Simulation summary

## tetragonal Ca1 Mg1 Si1 (No. 129)
LDA (VWN) results
density of electronic states g(E) within roughly 0.2 eV on either side of the Fermi level: 0.122 states/eV per atom

## Zr3PdZn2 (P4/mmm)
DFT-r2SCAN results
elastic stiffness constant C33: 146.3 GPa
elastic stiffness constant C44: 45.03 GPa
direction-averaged ω_p: 3.529 eV
in-plane Drude plasma frequency: 3.546 eV
ħω_p,c: 3.495 eV
⟨ρλ⟩ (orientational average): 13.92 10⁻¹⁶ Ω m²

## trigonal Pb1 Si1 Sn1 (No. 156), cell parameters taken from SnGeSi
optB88-vdW results
theoretical E_gap: 0.0 eV

## tetragonal B1 Ni2 (No. 140), +1.2% [001] uniaxial strain
WC results
theoretical E_gap: 0.0 eV
measured: unstrained B1 Ni2 (I4/mcm): band gap 0 eV (metallic, no gap)

## orthorhombic Ge2 Mo1 Nb1 Si2 (No. 38)
rev-vdW-DF2 results
E_f: -0.2 eV atom⁻¹

## tetragonal As2 Cd1 (No. 98), -2% (001) biaxial strain
DFT-PBEsol results
V/N: 24 Å3/atom

## rhombohedral ordered Al0.5Ga0.5N (No. 160), -1.6% (0001) biaxial strain
DFT-r2SCAN results
E(ε) − E(0): 8.861 meV/atom
direction-averaged in-plane stress σ_ip (positive for tension): -8.351 GPa

## trigonal Al1 As2 La1 Ni2 (No. 164)
DFT-PBEsol results
density of electronic states g(E) within roughly 0.2 eV on either side of the Fermi level: 0.136 states/eV per atom
in-plane Drude plasma frequency: 1.632 eV
ħω_p,c: 2.182 eV
⟨ρλ⟩ (orientational average): 67.45 10⁻¹⁶ Ω m²
ρ_0λ within the basal plane: 83.12 10⁻¹⁶ Ω m²
ρ × λ parallel to the c axis: 48.98 10⁻¹⁶ Ω m²

## AgHg2LuSe2S2 (Cm)
PET-MAD-S 1.6 (machine-learned potential) results
compression modulus: 36 GPa

## Sn2GeSi (Fmm2)
PET-MAD-S 1.6 (machine-learned potential) results
Debye temperature from elastic constants: 237.6 K

## tetragonal Mo2 P1 Si1 (No. 99)
rVV10 results
density of electronic states g(E) within roughly 0.2 eV on either side of the Fermi level: 0.387 states/eV per atom
average Fermi velocity: 4.981 10⁵ m/s

## rhombohedral ordered AlP0.5Sb0.5 (No. 160), -3% (10-10) biaxial strain
DFT-HSE06 results
theoretical smallest direct gap: 0.854 eV

## hexagonal InGaO3 (P63/mmc), -1.5% uniaxial strain along [11-20]
DFT-r2SCAN results
theoretical E_gap: 2.2 eV
measured: unstrained InGaO3 (β-Ga2O3 type, C2/m): band gap 3.3 eV (approximate)

## monoclinic Cs5 F4 I1 (No. 12)
DD-r2SCANH results
theoretical smallest direct gap: 6.301 eV

## monoclinic Cs2 F4 O2 W1 (No. 12)
optB88-vdW results
E_f: -2.9 eV atom⁻¹

## rhombohedral Se1 Sn3 Te2 (No. 155)
optB88-vdW results
remark: without LO-TO splitting
top zone-centre optical mode: 95 1/cm